DFT results

Compound & Space group & System & Method & Remark & Result \\
\hline
NaBiSiO$_5$ & C2/c & - & r2SCAN & - & V/N 13 Å³ per atom \\
BaIr2P2 & P3221 & (10-10) surface & r2SCAN & may be polar & E$_{surf}$ 1.1 J m-2 \\